PBEsol+D3 gives Ga3P2As (space group P3m1) a calculated minimum direct band gap of 1.218 eV.
SCAN predicts that Cu2O (space group Pn-3m) (+4.5% uniaxial strain along [110]) has a calculated minimum direct band gap of 0.737 eV. Experiment gives unstrained Cu2O (Pn-3m) a band gap of 2.1 eV (298 K).